Formula; System; Functional; Remark; Orders of magnitude by which uptake on Mo(110) is faster than on SiO₂ at 350 °C
bare Mo(110) versus amorphous SiO2 with 4.1 OH per nm²; "initial uptake of bis(cyclopentadienyl)dihydridomolybdenum after the inhibitor aniline (100 Pa; a layer with a one-molecule gap in each cell wherever it stays), precursor at 10 Pa"; transition-state theory on r2SCAN+rVV10 (no better than guessing on published processes); "this method missed its lab check on sticking probabilities; first steps on ideal surfaces, not a film's selectivity; one patch of a glass that a learned potential made; the slab has a lower form; this approach missed its lab check on selectivity; uptake on Mo(110) may be too high; uptake on SiO2 may be too high"; 6.5